Within harmonic transition-state theory on RPBE//rev-vdW-DF2, the reaction Co(acac)2* + H* → Co(acac)* + Hacac* on Si-terminated CoSi2(111) precovered with 8.1 H per nm² (1.49 nm² cell, Hacac: acetylacetone (enol), acac: acetylacetonate) (remark: the layer has a lower arrangement that the search missed; the barrier may be too high, as the path starts above the reactants' lowest state; DFT didn't follow the whole path; may be too fast, as any rise to the separated fragments isn't counted) is found to have a log10 of the forward rate constant in s⁻¹ (200 °C, per site at unit coverages) of 4.3, a log10 of the forward rate constant in s⁻¹ (300 °C, per site at unit coverages) of 6.1 and a log10 of the forward rate constant in s⁻¹ (400 °C, per site at unit coverages) of 7.4.
Within ωB97M-V//ωB97X-D3(BJ), the gas-phase dissociative ionization e⁻ + Fe(CO)4(PMe3) → Fe(CO)3(PMe3) + CO⁺ + 2 e⁻ (remark: not checked against measurements; the double hybrid and the other functionals disagree; a ground state's spin is unsure) is found to have a thermochemical threshold energy at 0 K of 15.75 eV.
Within RPBE, BAs (F-43m) (in compression along [111], other stresses relaxed) is found to have a true compressive stress (at 0.8% compressive strain) of 2.50 GPa, a true compressive stress (at 2% compressive strain) of 6.42 GPa, a true compressive stress (at 4% compressive strain) of 13.4 GPa, a true compressive stress (at 6% compressive strain) of 20.8 GPa, a true compressive stress (at 8% compressive strain) of 28.7 GPa and a true compressive stress (at 10% compressive strain) of 36.9 GPa.
Within r2SCAN with a full core hole, an O atom (neighbours Ga at 1.82 Å (which has 4 O), Zn at 2.04 Å (4 O), In at 2.07 Å (5 O)) in amorphous In-Ga-Zn oxide (In:Ga:Zn = 1:3:2) (defect-free, quenched sample 7, 1 eV broadening, energy scale calibrated to ZnO's measured peak) (remark: not checked against measurements; a learned potential made the glass) is found to have a peak cross-section of the O K-edge absorption (1st of 4 peaks) of 0.81 Mb, a peak cross-section of the O K-edge absorption (2nd of 4 peaks) of 0.82 Mb, a peak cross-section of the O K-edge absorption (3rd of 4 peaks) of 0.75 Mb and a peak cross-section of the O K-edge absorption (4th of 4 peaks) of 0.42 Mb.
Within harmonic transition-state theory on rev-vdW-DF2, the reaction ZrBr4* + Si* → ZrBr3* + SiBr* on Si-terminated ZrSi2(021) (axes c < a < b) (remark: this method missed its lab check on barriers; the saddle has no imaginary mode on a rigid slab) is found to have a log10 of the forward rate constant in s⁻¹ (200 °C, per site at unit coverages) of 9.3, a log10 of the forward rate constant in s⁻¹ (300 °C, per site at unit coverages) of 9.9, a log10 of the forward rate constant in s⁻¹ (400 °C, per site at unit coverages) of 10.3 and a log10 of the backward rate constant in s⁻¹ (300 °C, per site at unit coverages) of 6.1.
The vacancy-Hf pair ($\mathrm{V_{O}}$–$\mathrm{Hf_{Si}}$) in alpha-quartz SiO$_{2}$ (q = +2) was studied in r2SCAN meta-GGA, where its Bader charge of O (one atom 2.4 Å from the defect's centre) equals -1.38 e, its Bader charge of O (one atom 2.7 Å from the defect's centre, the lower in value of 2 sorts there) equals -1.60 e, its Bader charge of O (one atom 2.7 Å from the defect's centre, the higher in value of 2 sorts there) equals -1.40 e, its Bader charge of Si (one atom 2.9 Å from the defect's centre) equals 3.21 e, its Bader charge of O (one atom 2.9 Å from the defect's centre) equals -1.60 e and its Bader charge of O (one atom 3.0 Å from the defect's centre) equals -1.39 e.
Within LAK on r2SCAN geometries, an O atom (bonded to 2 In and 1 Zn; to 3 In and 1 Zn without the defect; 2.72 Å from the defect) at interstitial H (charge -1; as H on metal; nearest metals In at 1.9 Å, In at 2.0 Å, Zn at 2.5 Å, In at 3.0 Å and In at 3.6 Å) in In-Ga-Zn oxide (amorphous, 10:1:1 metal atomic ratio) (remark: such values missed their lab check; a learned potential made the glass; usually not the lowest form at this charge) is found to have a quadrupole coupling C_Q of ¹⁷O of 2.95 MHz.
decomposition of adsorbed Ir(CH$_{2}$CHCH$_{2}$)(CO)$_{3}$ to adsorbed Ir(CO)$_{3}$ and adsorbed CH$_{2}$CHCH$_{2}$ on Ir(111) with 7.4 preadsorbed O atoms per nm² (cell cross-section 1.61 nm^2) was studied in RPBE//rev-vdW-DF2 (remark: a ligand is bound by another atom than usual; an adsorbed state may be short-lived; the barrier may be far too high, as the path may not begin at the reactant's lowest pose; a lower path, on which other bonds change too, may exist), where its activation barrier from the adsorbed reactant equals 2.10 eV.
Bi incorporated on the Ga sublattice ($\mathrm{Bi_{Ga}}$) in GaAl$_{3}$P$_{4}$ (P$\bar{4}$3m) (alloy with an ordered atomic arrangement) was studied in HSE06 hybrid DFT, where its distance from the Bi atom to its nearest neighbour, P (charge +2) equals 2.56 Å, its displacement of the Bi atom from the lattice site (charge +2) equals 0.00 Å, its distance from the Bi atom to its nearest neighbour, P (charge +1) equals 2.64 Å and its displacement of the Bi atom from the lattice site (charge +1) equals 0.00 Å.
gaseous RuClBr2 (name: dibromochlororuthenium) was studied in G0W0@ωB97X-D3(BJ)//ωB97X-D3(BJ) (remark: not checked against measurements), where its binding energy of occupied level 7 (counted from the highest, with levels of like energy grouped) equals 11.1 eV, its binding energy of occupied level 8 (counted from the highest, with levels of like energy grouped) equals 11.6 eV, its binding energy of occupied level 9 (counted from the highest, with levels of like energy grouped) equals 12.0 eV, its binding energy of occupied level 10 (counted from the highest, with levels of like energy grouped) equals 12.1 eV, its binding energy of occupied level 11 (counted from the highest, with levels of like energy grouped) equals 12.2 eV and its binding energy of occupied level 12 (counted from the highest, with levels of like energy grouped) equals 12.3 eV.
A Ta atom (in C8H24N4Ta; bonded to 4 N, and to Ge of the surface) of the adsorbed product of the step Ge-H* + Ta(NMe2)5 → Ge-Ta(NMe2)4* + HNMe2 on H–Ge(100)(2×1) with one Ge–H bond per dimer atom (surface coverage 0.78 nm⁻²) was studied in HSE06 ΔSCF on r2SCAN+rVV10 geometries (remark: its lab check passed, but had no case like this; its calibration, in a metal, may not carry over; the product may have lower forms; less sure, as electrons probably drifted into a level that the hole pulls down; less sure for a transition metal in a compound), where its core-level Ta 4f7/2 binding energy (from the vacuum level of the adsorbate-free surface, calibrated to one measured line) equals 29.69 eV.
A Zn atom (with a share of the trapped electrons; neighbours O at 1.90, 2.08 and 2.35 Å; nearest metal Ga at 2.42 Å; 2.07 Å from the defect) at an O vacancy holding one H (charge -1; as H on metal; the missing O was bonded to 1 In, 1 Ga and 2 Zn; nearest metals Ga at 2.0 Å, Zn at 2.1 Å, Zn at 2.1 Å, In at 2.5 Å and Ga at 3.3 Å) in In-Ga-Zn oxide (amorphous, 3:1:2 metal atomic ratio) was studied in LAK ΔSCF on r2SCAN geometries (remark: not checked against measurements; a learned potential made the glass; it may ionize in a larger cell; metals trap two of the electrons, and in HSE06 such forms are almost never as stable as charge +1; without the cell's charged background, about 0.2 eV higher per unit of positive charge), where its core-level Zn 2p binding-energy shift (relative to its element's mean in the defect-free film) equals -0.12 eV.
Within optB88-vdW on rev-vdW-DF2 geometries, an ordered monolayer of the sulfonic acid C10H5F17O3S (R-SO3H → RSO3* + H*, R = 1H,1H,2H,2H-perfluorodecyl, H* on a surface anion) on unpassivated (110) face of rutile-structured GeO$_{2}$ (grafting density 2.8 molecules/nm², 1 per simulation cell) (remark: not checked against measurements; sensitive to the slab's thickness) is found to have a reaction energy per molecule (from the uncoated surface and the gas, negative if favourable) of -3.57 eV.
the gas-phase dissociative electron attachment e⁻ + BMe2(OPh) → BMe(OPh) + CH3⁻ was studied in r2SCAN-D4//ωB97X-D3(BJ) (remark: not checked against measurements), where its thermochemical threshold energy at 0 K equals 4.23 eV.
Au incorporated on the Si sublattice ($\mathrm{Au_{Si}}$) in Si$_{2}$CN$_{4}$ (Aea2) was studied in HSE06 hybrid DFT (remark: this charge state isn't settled), where its distance from the Au atom to its nearest neighbour, C (charge +2) equals 1.97 Å, its displacement of the Au atom from the lattice site (charge +2) equals 1.11 Å, its distance from the Au atom to its nearest neighbour, C (charge +1) equals 1.88 Å, its displacement of the Au atom from the lattice site (charge +1) equals 1.26 Å, its distance from the Au atom to its nearest neighbour, N (charge 0) equals 1.99 Å and its displacement of the Au atom from the lattice site (charge 0) equals 0.55 Å.
Within LAK with a full core hole on r2SCAN geometries, the O atom (of those within 4 Å) whose 1s level changes most at an O vacancy (charge 0) in amorphous In-Zn mixed oxide with a molar In-to-Zn ratio of 1:5 (remark: such values missed their lab check; a learned potential made the glass; some sites may ionize in a larger cell; some sites include a lasting rearrangement of the glass) is found to have a centroid of the O K-edge absorption (over 528 to 548 eV, with 1 eV broadening, calibrated to ZnO's measured peak, mean over 24 sites) of 538.43 eV, a centroid of the O K-edge absorption (over 528 to 548 eV, with 1 eV broadening, calibrated to ZnO's measured peak, lowest of 24 sites) of 538.09 eV, a centroid of the O K-edge absorption (over 528 to 548 eV, with 1 eV broadening, calibrated to ZnO's measured peak, highest of 24 sites) of 538.92 eV, a scatter (1σ) of the centroid of the O K-edge absorption (over 24 sites) of 0.22 eV, a centroid of the O K-edge absorption (over 528 to 548 eV, with 1 eV broadening, calibrated to ZnO's measured peak, mean over the 9 sites where it's bonded to 1 In and 3 Zn) of 538.42 eV and a centroid of the O K-edge absorption (over 528 to 548 eV, with 1 eV broadening, calibrated to ZnO's measured peak, mean over the 8 sites where it's bonded to 4 Zn) of 538.49 eV.